Computed values

NiCuAl3 (R3m), (11-20) surface, 8.3 Å film by r²SCAN => density of states within about 0.2 eV of the Fermi energy 0.459 states/eV per atom
In5PAs4 (I4/mmm), (100) surface, 4.0 Å film by GGA-PBEsol => density of states within about 0.2 eV of the Fermi energy 0.341 states/eV per atom
cobalt diselenide, (001) thin film, ~10 Å thick by MS-B86bl => density of states within about 0.2 eV of the Fermi energy 0.750 states/eV per atom
Hf₆In₅Sb(010) slab (Cmmm), t_film = 19.8 Å by HSE => density of states within about 0.2 eV of the Fermi energy 0.478 states/eV per atom
NiBiSe(001) slab (P2₁3), t_film = 12.3 Å by HSE => density of states within about 0.2 eV of the Fermi energy 0.318 states/eV per atom
NbMo₄(110) slab (I4/m), t_film = 15.0 Å by HSE => density of states within about 0.2 eV of the Fermi energy 0.467 states/eV per atom
A15 Fe (Pm-3n), (001) surface, 11.6 Å film by HSE => density of states within about 0.2 eV of the Fermi energy 0.363 states/eV per atom, spin polarization P close to the Fermi level -41.71 %, maximum spin magnetic moment on a single atom 3.193 μB
Pt₃Cu₂(101̄0) slab (P3̄m1), t_film = 9.4 Å by HSE => density of states within about 0.2 eV of the Fermi energy 0.451 states/eV per atom
NbMnCoGa(110) slab (F4̄3m), t_film = 6.2 Å by HSE => density of states within about 0.2 eV of the Fermi energy 0.404 states/eV per atom, spin polarization P close to the Fermi level 24.61 %, maximum spin magnetic moment on a single atom 4.079 μB
MgLa₃Al(001) slab (Cmcm), t_film = 10.9 Å by r²SCAN+D3(BJ)+SOC => density of states within about 0.2 eV of the Fermi energy 0.923 states/eV per atom
SrMgGaGe₂(100) slab (I4̄m2), t_film = 4.3 Å by HSE => density of states within about 0.2 eV of the Fermi energy 0.695 states/eV per atom
RuIr₂Co₂ (R3̄m) by BEEF-vdW => density of states within about 0.2 eV of the Fermi energy 1.279 states/eV per atom, spin polarization P close to the Fermi level -21.08 %, maximum spin magnetic moment on a single atom 1.484 μB
Ni2GeSi (P21/m), (001) surface, 11.3 Å film by GGA-PBEsol => density of states within about 0.2 eV of the Fermi energy 0.429 states/eV per atom
La₂Ni₂Au (Cmmm) by r²SCAN => density of states within about 0.2 eV of the Fermi energy 0.768 states/eV per atom
Cu₂InFeSe₄ (I4̄2m) by r²SCAN => density of states within about 0.2 eV of the Fermi energy 0.288 states/eV per atom, spin polarization P close to the Fermi level -6.84 %, maximum spin magnetic moment on a single atom 3.600 μB
Bi2Te3-type indium(III) telluride, two-dimensional crystal, 2L by DFT-LDA => density of states within about 0.2 eV of the Fermi energy 0.445 states/eV per atom
MgAg₂Cu(100) slab (I4/mmm), t_film = 10.0 Å by r²SCAN+D3(BJ) => density of states within about 0.2 eV of the Fermi energy 0.326 states/eV per atom
TiAgIn (C2/m), (100) surface, 14.3 Å film by BEEF-vdW => density of states within about 0.2 eV of the Fermi energy 0.803 states/eV per atom, spin polarization P close to the Fermi level 2.01 %, maximum spin magnetic moment on a single atom 0.877 μB
YSc₂Te₄(001) slab (C2/m), t_film = 19.2 Å by GGA-PBEsol => density of states within about 0.2 eV of the Fermi energy 0.545 states/eV per atom
Ba₂Sr₃Pd(100) slab (Immm), t_film = 8.8 Å by HSE12 => density of states within about 0.2 eV of the Fermi energy 0.624 states/eV per atom
Li₃NdBi₂ (P3̄m1) by TASK => density of states within about 0.2 eV of the Fermi energy 1.006 states/eV per atom, spin polarization P close to the Fermi level 83.73 %, maximum spin magnetic moment on a single atom 3.243 μB
PtAl₃(010) slab (Pnma), t_film = 11.5 Å by HSE12s => density of states within about 0.2 eV of the Fermi energy 0.230 states/eV per atom
TaNb₁₁(001) slab (Immm), t_film = 14.8 Å by r²SCAN+SOC => density of states within about 0.2 eV of the Fermi energy 1.013 states/eV per atom
V₄Ru₄Ir₅(100) slab (I4/m), t_film = 9.7 Å by HSE12s => density of states within about 0.2 eV of the Fermi energy 0.715 states/eV per atom